Calculated properties

Task: estimate the r²SCAN result for an O atom (bonded to 2 In, 1 Ga and 1 Zn; 3.19 Å from the defect) at an O vacancy (charge 0; the missing O was bonded to 2 Ga and 1 Zn; nearest metals Ga at 1.3 Å, Zn at 1.9 Å, Ga at 2.5 Å, Ga at 3.1 Å and Zn at 3.4 Å) in a-InGaZnO4 (remark: such values missed their lab check; a learned potential made the glass).
Answer: C_Q (e²qQ/h) of ¹⁷O 2.09 MHz and η_Q 0.74